Formula, Space group, Case, Theory, Result
monoclinic CoMnO4, "C2/m, no. 12", "ultrathin sheet, number of layers: 1", HISS, theoretical Eg 3.58 eV
monoclinic PtCa2As2, "C2/m, no. 12", "(110) face, 7.9 Å thick", r2SCAN, work function Φ 4.12 eV